Simulation summary

Compound, Case, Method, Remark, Result
van der Waals stack of two identically oriented BN monolayers in the Ab Bc arrangement, "sites lettered from the bottom, anions in capitals, doped by two symmetric gates, carriers at 300 K, atoms held fixed", LDA, not checked against measurements; rough if the carriers fill a light pocket, EF relative to the VBM (ps = 3×10¹³ cm⁻²) 2 meV; EF relative to the VBM (ps = 1×10¹³ cm⁻²) 28 meV; EF relative to the VBM (ps = 0.3×10¹³ cm⁻²) 56 meV
R-type MoS₂ homobilayer with AbA BcB stacking, "sites lettered from the bottom, anions in capitals, doped by two symmetric gates, carriers at 300 K, atoms held fixed", LDA, not checked against measurements; rough if the carriers fill a light pocket, EF relative to the VBM (ps = 3×10¹³ cm⁻²) -70 meV; EF relative to the VBM (ps = 1×10¹³ cm⁻²) -9 meV; EF relative to the VBM (ps = 0.3×10¹³ cm⁻²) 31 meV; Fermi level position with respect to the CBM for 0.3×10¹³ electrons/cm² -75 meV; Fermi level position with respect to the CBM for 1×10¹³ electrons/cm² -42 meV; Fermi level position with respect to the CBM for 3×10¹³ electrons/cm² -8 meV
an antiparallel bilayer of HfS2 in AbC AcB stacking, "sites lettered from the bottom, anions in capitals, doped by two symmetric gates, carriers at 300 K, atoms held fixed", rev-vdW-DF2, not checked against measurements; rough if the carriers fill a light pocket, EF relative to the VBM (ps = 3×10¹³ cm⁻²) -86 meV; EF relative to the VBM (ps = 1×10¹³ cm⁻²) -24 meV; EF relative to the VBM (ps = 0.3×10¹³ cm⁻²) 21 meV; Fermi level position with respect to the CBM for 0.3×10¹³ electrons/cm² -61 meV; Fermi level position with respect to the CBM for 1×10¹³ electrons/cm² -28 meV; Fermi level position with respect to the CBM for 3×10¹³ electrons/cm² 9 meV
R-type WS₂ homobilayer with AbA BcB stacking, "sites lettered from the bottom, anions in capitals, doped by two symmetric gates, carriers at 300 K, atoms held fixed", rev-vdW-DF2 with spin-orbit coupling, not checked against measurements; rough if the carriers fill a light pocket, EF relative to the VBM (ps = 3×10¹³ cm⁻²) -73 meV; EF relative to the VBM (ps = 1×10¹³ cm⁻²) -11 meV; EF relative to the VBM (ps = 0.3×10¹³ cm⁻²) 29 meV; Fermi level position with respect to the CBM for 0.3×10¹³ electrons/cm² -56 meV; Fermi level position with respect to the CBM for 1×10¹³ electrons/cm² -20 meV; Fermi level position with respect to the CBM for 3×10¹³ electrons/cm² 24 meV
monolayer MoSe₂ on monolayer WSe₂ in the antiparallel AbA CbC configuration, "sites lettered from the bottom, anions in capitals, strained to a common lattice, doped by two symmetric gates, carriers at 300 K, atoms held fixed", r2SCAN+rVV10, not checked against measurements; rough if the carriers fill a light pocket, EF relative to the VBM (ps = 3×10¹³ cm⁻²) -40 meV; EF relative to the VBM (ps = 1×10¹³ cm⁻²) 8 meV; EF relative to the VBM (ps = 0.3×10¹³ cm⁻²) 45 meV; Fermi level position with respect to the CBM for 0.3×10¹³ electrons/cm² -33 meV; Fermi level position with respect to the CBM for 1×10¹³ electrons/cm² 2 meV; Fermi level position with respect to the CBM for 3×10¹³ electrons/cm² 26 meV
3-layer stack of H-MoTe2 in AbA BcB CaC stacking, "sites lettered from the bottom, anions in capitals, doped by two symmetric gates, carriers at 300 K, atoms held fixed", rev-vdW-DF2, not checked against measurements; rough if the carriers fill a light pocket, EF relative to the VBM (ps = 3×10¹³ cm⁻²) -1 meV; EF relative to the VBM (ps = 1×10¹³ cm⁻²) 29 meV; EF relative to the VBM (ps = 0.3×10¹³ cm⁻²) 63 meV; Fermi level position with respect to the CBM for 0.3×10¹³ electrons/cm² -76 meV; Fermi level position with respect to the CBM for 1×10¹³ electrons/cm² -43 meV; Fermi level position with respect to the CBM for 3×10¹³ electrons/cm² -9 meV
AbA BcB AbA BcB polytype of 4-layer WSe₂, "sites lettered from the bottom, anions in capitals, doped by two symmetric gates, carriers at 300 K, atoms held fixed", LDA, not checked against measurements; rough if the carriers fill a light pocket, EF relative to the VBM (ps = 3×10¹³ cm⁻²) -70 meV; EF relative to the VBM (ps = 1×10¹³ cm⁻²) -15 meV; EF relative to the VBM (ps = 0.3×10¹³ cm⁻²) 26 meV; Fermi level position with respect to the CBM for 0.3×10¹³ electrons/cm² -62 meV; Fermi level position with respect to the CBM for 1×10¹³ electrons/cm² -28 meV; Fermi level position with respect to the CBM for 3×10¹³ electrons/cm² 8 meV
4-layer MoSe₂ with AbA BcB CaC AbA stacking, "sites lettered from the bottom, anions in capitals, doped by two symmetric gates, carriers at 300 K, atoms held fixed", LDA, not checked against measurements; rough if the carriers fill a light pocket, EF relative to the VBM (ps = 3×10¹³ cm⁻²) -64 meV; EF relative to the VBM (ps = 1×10¹³ cm⁻²) -11 meV; EF relative to the VBM (ps = 0.3×10¹³ cm⁻²) 30 meV; Fermi level position with respect to the CBM for 0.3×10¹³ electrons/cm² -67 meV; Fermi level position with respect to the CBM for 1×10¹³ electrons/cm² -34 meV; Fermi level position with respect to the CBM for 3×10¹³ electrons/cm² 2 meV
"α-In₂Se₃/α-In₂Se₃ bilayer (top layer fourfold side up, bottom layer fourfold side down, stacking AbBcA BaCcB)", "sites lettered from the bottom, anions in capitals, doped by two symmetric gates, carriers at 300 K, atoms held fixed", LDA, not checked against measurements; rough if the carriers fill a light pocket, EF relative to the VBM (ps = 3×10¹³ cm⁻²) 34 meV; EF relative to the VBM (ps = 1×10¹³ cm⁻²) 66 meV; EF relative to the VBM (ps = 0.3×10¹³ cm⁻²) 98 meV; Fermi level position with respect to the CBM for 0.3×10¹³ electrons/cm² 74 meV; Fermi level position with respect to the CBM for 1×10¹³ electrons/cm² 155 meV; Fermi level position with respect to the CBM for 3×10¹³ electrons/cm² 395 meV